CsPr(SeO4)2 (P-3) / r2SCAN (remark: 4f levels left out) / energy above the convex hull 49 meV per atom / mass per unit volume 3.81 g/cm3
Ti6In2CO (Fm-3m) / r2SCAN / average Ti Bader charge 1.16 e / average In Bader charge -1.52 e / average C Bader charge -2.34 e / average O Bader charge -1.55 e